First-principles data

crystal; case; theory; remark; energy of the heaped or upright form less the flat-lying form [eV]
Mo_3 on α-cristobalite SiO2(101) with 4.9 Cl/nm²; no reaction with the surface; r2SCAN+rVV10; "this method missed its lab check; rests on an intact structure that is metastable against reacting with the surface; the flat form isn't level"; -0.05